Computed values

We ran rev-vdW-DF2 on Hf(NH3)Br3 on the mixed hafnium/nitrogen-terminated HfN (100) surface (remark: the program warned about an electronic state) and found that its d(Hf_ads–N_surf), shortest is 2.17 Å, its shortest bond from adsorbate Hf to surface Hf is 3.06 Å, its d(Br_ads–Hf_surf), shortest is 2.75 Å, its maximum Hf-Br bond length within the adsorbate is 2.76 Å, its intra-adsorbate Hf–N bond length is 2.35 Å and its maximum N-H bond length within the adsorbate is 1.03 Å.